Simulation summary

Within LAK, Zr5Te4 in I4/m (r2SCAN structure) is found to have a product ρλ of resistivity and mean free path (constant mean free path, along a) of 24.6 ×10⁻¹⁶ Ω m², a product ρλ of resistivity and mean free path (constant mean free path, along c) of 26.6 ×10⁻¹⁶ Ω m² and a product ρλ of resistivity and mean free path (constant mean free path, from the conductivity's mean over directions) of 25.2 ×10⁻¹⁶ Ω m². Within ωB97X-D3(BJ), gaseous SiMeF2⁻ (singlet, anion of: difluoro(methyl)silicon) is found to have a Hirshfeld charge on the Si atom of -0.10 e, a Hirshfeld charge on the methyl ligand of -0.29 e and a Hirshfeld charge on each F atom of -0.30 e. Interstitial P in cristobalite-like GeSe2 in I-42d was studied in HSE06 (remark: a lower state may be missing; a further charge may be stable; this method missed its lab check), where its highest stable charge equals 1 e and its lowest stable charge equals -1 e. Within r2SCAN, the 24 In atoms in amorphous InGaZnO4 of low density (5.24 g/cm³) (defect-free, quenched sample 6) (remark: not checked against measurements; a learned potential made the glass) is found to have a mean initial-state In 1s binding-energy shift (of the 16 bonded to 5 O, relative to the mean of all) of 0.06 eV and a mean initial-state In 1s binding-energy shift (of the 8 bonded to 6 O, relative to the mean of all) of -0.13 eV. Within r2SCAN, polar o-HfO₂ with 12.5% of the cations replaced by Lu and 3.12% of the O sites left vacant as compensation (zero external stress, single Hf₂₈Lu₄O₆₂ SQS cell, concerted ferroelectric switching via tetragonal geometry) (remark: the same calculation in r2SCAN+rVV10 missed its lab check; the tetragonal structure is distorted; real films switch at far lower fields) is found to have an intrinsic coercive field from the path's steepest slope (forward) of 14.5 MV/cm and an intrinsic coercive field from the path's steepest slope (backward) of 7.3 MV/cm. Within detailed balance with unit sticking on optB88-vdW//rev-vdW-DF2, adsorbed CH₃ on Mo(321) (remark: the same calculation in rev-vdW-DF2 missed its lab check on binding energies) is found to have a log10 of the desorption rate constant in s⁻¹ (200 °C) of -12.3, a log10 of the desorption rate constant in s⁻¹ (300 °C) of -7.4 and a log10 of the desorption rate constant in s⁻¹ (400 °C) of -4.0. Within r2SCAN, interstitial N in wurtzite ZnO in P63mc (in its lowest form at each charge) (remark: not checked against measurements) is found to have a transition level above valence band (+1/0) of 1.11 eV, a pressure coefficient of the transition level's height above the valence band (+1/0) of -20 meV/GPa and a pressure coefficient of the transition level's depth below the conduction band (+1/0) of 30 meV/GPa. gaseous SnH(OH)3 (name: hydridotrihydroxotin) was studied in ωB97M-V//ωB97X-D3(BJ), where its change in the cation's energy on relaxing from the neutral's geometry equals -1.00 eV. Within HSE06//r2SCAN+rVV10, the removal of one surface atom as GeCl2(g) on germanium (100) surface, initially bare with p(2×2) buckled dimers, with 6.3 × 10¹⁴ Cl atoms/cm² adsorbed (lateral cell area of 1.28 nm²) (remark: not checked against measurements; an upper bound) is found to have a removal energy (at the easiest site found, with any ligands taken from the surface) of 3.20 eV. Within HSE06 (relaxed in HSE06), F occupying the oxygen site in amorphous 1:2:1 In-Ga-Zn oxide (O site, first coordination shell in the undefected structure: 3 Ga at 1.82, 1.85, 2.09 Å) (remark: a learned potential made the glass; not checked against measurements; one site in one model; the ion has left its site, so it's more like an interstitial near a neutral vacancy) is found to have a transition level below conduction band (+1/-1) of -0.18 eV. the gas-phase DEA reaction InFCl + e⁻ → InCl + F⁻ was studied in CCSD(T)//ωB97X-D3(BJ) (remark: not checked against measurements), where its thermochemical threshold energy at 0 K equals -0.69 eV. Within LDA, polar o-HfO₂ with 6.25% of the cations replaced by Er and 1.56% of the O sites left vacant as compensation ((001) film, equibiaxial strain +2%, one SQS realization, cell contents Hf₃₀Er₂O₆₃) (remark: not checked against measurements) is found to have a lattice constant a of 5.297 Å, a lattice constant b of 5.091 Å and a lattice constant c of 4.959 Å. Within r2SCAN+rVV10, the etch step (*O)SiCl3 + HCl(g) + H2O(g) → *OH + H2O(g) + SiCl4(g) (HCl breaking the last Si-O back bond, with H2O as the proton's relay; once the site has reacted with 2 HCl) on a-SiO₂ with 4.1 surface OH sites per nm² (cleavage of the 1.61 Å bond of the Si initially coordinated by O at 1.61 Å and Cl at 2.01, 2.03 and 2.04 Å, cell area 1.45 nm²) (remark: one patch of a glass that a learned potential made; one site of one small amorphous model; the surface is metastable, as it has a lower form) is found to have a length of the new O-H bond in the product of 0.98 Å. Within HSE06 at r2SCAN's lattice, the C_N-S_N complex in zinc-blende BN (charge +1, Cs symmetry, atom: the defect's C, with 4 B as neighbours) is found to have a single-atom (Einstein) wavenumber (stiffest axis, with all other atoms held, 96-site cell, one k-point) of 985 cm-1. A Ga atom (bonded to 4 O; 2.49 Å from the defect) at an O vacancy (charge 0; the missing O was bonded to 3 Ga; nearest metals Ga at 1.5 Å, Ga at 1.9 Å, Ga at 2.5 Å, Ga at 3.1 Å and Ga at 3.5 Å) in a-GaZnO (Ga:Zn = 5:1) was studied in LAK on r2SCAN geometries (remark: such values missed their lab check; a learned potential made the glass), where its quadrupole coupling C_Q of ⁷¹Ga equals -25.6 MHz. the gas-phase dissociative ionization e⁻ + HfF4(NHMe2) → HfF4 + HNMe2⁺ + 2 e⁻ was studied in ωB97M-V//ωB97X-D3(BJ) (remark: not checked against measurements), where its thermochemical threshold energy at 0 K equals 9.41 eV.